{"compound": "Fe-Pt-Ni compound Fe3Pt2Ni", "space_group": "#123", "method": "optPBE-vdW", "magnetic moment [μB per atom]": 1.62}
{"compound": "chalcostibite copper antimony disulphide", "system": "uniaxial [100] strain of +3%", "method": "r2SCAN meta-GGA", "longest Cu–X distance (X = first-shell neighbor) [Å]": 2.316, "mean ε_trans [%]": -0.588}